Computed values

P-421m BaSe3(100) on P-1 In4Sn3O12(001) by r2SCAN+rVV10 with HSE06 band edges -> valence band step from In4Sn3O12 to BaSe3 2.41 eV, conduction band step from In4Sn3O12 to BaSe3 1.49 eV
trigonal La2O3 (0001)/HfSiO4 (100) heterojunction by r2SCAN+rVV10 with HSE06 band edges -> valence band step from HfSiO4 to La2O3 1.15 eV, conduction band step from HfSiO4 to La2O3 -0.86 eV
OsAs2 (010)/SrSb2O6 (11-20) heterojunction by r2SCAN+rVV10 with HSE06 band edges -> valence band step from SrSb2O6 to OsAs2 2.90 eV, conduction band step from SrSb2O6 to OsAs2 -0.70 eV
I4/mmm KrF2(112) on I-42d CdGeAs2(110) by r2SCAN+rVV10 with HSE06 band edges -> valence band step from CdGeAs2 to KrF2 -3.54 eV, conduction band step from CdGeAs2 to KrF2 0.65 eV
F-43m SiC(110) on Pm-3m CsAu(110) by r2SCAN+rVV10 with HSE06 band edges -> valence band step from CsAu to SiC -0.24 eV, conduction band step from CsAu to SiC 0.92 eV
I-42d MgGeAs2(001) on F-43m ZnTe(100) by r2SCAN+rVV10 (remark: not checked against measurements) -> valence band step from ZnTe to MgGeAs2 -0.47 eV, conduction band step from ZnTe to MgGeAs2 -0.83 eV
YN (100)/BaO2 (001) heterojunction by r2SCAN+rVV10 with HSE06 band edges -> valence band step from BaO2 to YN 2.31 eV, conduction band step from BaO2 to YN -0.48 eV
BaCu4S3 (011)/CaIn2P2 (10-10) heterojunction by r2SCAN+rVV10 with HSE06 band edges -> valence band step from CaIn2P2 to BaCu4S3 -0.34 eV, conduction band step from CaIn2P2 to BaCu4S3 -0.61 eV
AlInAs2 (001) [zincblende (100)]/CuAlTe2 (001) heterojunction, lattice match 4 by r2SCAN+rVV10 with HSE06 band edges (remark: not checked against measurements) -> valence band step from CuAlTe2 to AlInAs2 -0.46 eV, conduction band step from CuAlTe2 to AlInAs2 -1.17 eV
Sn2S3 (001)/BaCu4S3 (011) heterojunction by r2SCAN+rVV10 with HSE06 band edges -> valence band step from BaCu4S3 to Sn2S3 -0.56 eV, conduction band step from BaCu4S3 to Sn2S3 -0.20 eV
CuInS2 (110)/AlP (110) heterojunction by HSE06 -> valence band step from AlP to CuInS2 0.34 eV
Te2SO7 (010)/AlF3 (10-11) heterojunction by r2SCAN+rVV10 with HSE06 band edges -> valence band step from AlF3 to Te2SO7 2.88 eV, conduction band step from AlF3 to Te2SO7 -3.04 eV